DFT results

Compound  Space group  System  Method  Remark  Result  measured
Cd5HgSeTe5  P3m1  neutral Cd vacancy (V_Cd) (site 4 of 5), 36 atoms per supercell  LDA  -  largest local magnetic moment (spin contribution) 0.000 μ_B  -
BaPdInSn2  I4mm  -  r²SCAN  -  atomic volume 27 Å³/atom  -
Sc4ZnC2Bi  P-6m2  -  r²SCAN  -  E_f -0.6 eV/atom  -
CoAgCu  C2/m  -  PBEsol  -  net magnetic moment μ 0.5 μB/atom  -
Ni2Co8Pt  C2/m  -  r²SCAN  -  electronic DOS in a window of about ±0.4 eV centered on the Fermi energy 0.847 states/eV per atom; spin polarization near EF -69.72 %; largest local magnetic moment (spin contribution) 1.990 μ_B  -
PtAuAg10  Cm  -  vdW-DF  doubtful: it includes the strain energy of another functional's geometry  energy of mixing ΔE_mix (reference states: AuAg5 and PtAg5, both in space group Amm2) -3.601 meV per atom  -
Mg4PtPdGe2  P-6m2  -  PET-MAD-S 1.6 (machine-learned potential)  -  elastic stiffness constant C44 39.24 GPa; νH 0.268; polycrystalline longitudinal sound velocity 4.574 km/s; isotropic aggregate VS 2.576 km/s; Debye temperature derived from elastic moduli 326.3 K  -
ZrNb2WN4  P3m1  Hf dopant on a Nb site (Hf_Nb) (site 1 of 2), 1-in-8 replacement  r²SCAN  -  electronic DOS in a window of about ±0.4 eV centered on the Fermi energy 0.302 states/eV per atom  -
Al6PAs5  P-4m2  neutral Al interstitial (Al_i), 48 atoms per supercell  HSE06  -  theoretical largest Eg near the Fermi energy 0.922 eV; theoretical energy separation between the highest filled and lowest empty states 0.000 eV  -
CsPbBr3  Cmcm  (100) surface, 8.9 Å film  HISS+SOC  -  theoretical E_gap 3.1 eV  -
SrPtO3  R-3  (10-11) surface, 9.2 Å film  HSE06  -  theoretical E_gap 1.3 eV  -
Co2PdNiTe6  R3  -  PBEsol+DMFT  -  largest long-lived d-shell local moment in the paramagnetic state 0.216 μ_B; largest equal-time local magnetic moment of any d shell 1.372 μ_B  -
Zn2CrAl3O8  R-3m  neutral Zn on the Al site (Zn_Al), 28 atoms per supercell  PBEsol  -  total spin magnetic moment of the cell 5 μ_B; largest local magnetic moment (spin contribution) 2.140 μ_B  -
Ba6PtAs2  C2/m  -  PET-MAD-S 1.6 (machine-learned potential)  -  atomic volume 48 Å³/atom  -
Ti2GeN  R-3m  neutral N vacancy (V_N), 28-atom supercell, referenced to the pure elements  PBEsol  -  formation energy 4.3 eV  -
Nb2CoSi2  Immm  -  mBEEF  -  atomic volume 14 Å³/atom  -
Al4SnSiSe2  I-4  -  r²SCAN  -  average electron effective mass 0.36 mₑ  -
Mn3Ir3Co3PbSi2  Imm2  -  PBEsol  -  polycrystalline longitudinal sound velocity 4.990 km/s; isotropic aggregate VS 2.402 km/s; Debye temperature derived from elastic moduli 342.9 K  -
Sr2Zn4InAl3  C222  -  HSE12s  -  electronic DOS in a window of about ±0.4 eV centered on the Fermi energy 0.336 states/eV per atom  -
AgAlSnSe4  Imma  -  SCAN  -  theoretical E_gap 0.2 eV  AgAlSnSe4 (tetragonal): band gap = 1.85 eV
Ti5Si3  P63/mcm  -  HISS  -  electronic DOS in a window of about ±0.4 eV centered on the Fermi energy 0.384 states/eV per atom  -
SrRh6Sb3As  P-6m2  Pt dopant on a Rh site (Pt_Rh) (11-fold site), 1-in-18 replacement  r²SCAN  -  substitutional energy 0.4 eV  -
Y8ZnAl2 (100)  C2/m  8.8-Å-thick slab  PBEsol+SOC  -  electronic DOS in a window of about ±0.2 eV centered on the Fermi energy 1.232 states/eV per atom  -
RhAgTe4 (100)  P2/m  5.1-Å-thick slab  HSE06  -  electronic DOS in a window of about ±0.2 eV centered on the Fermi energy 0.639 states/eV per atom  -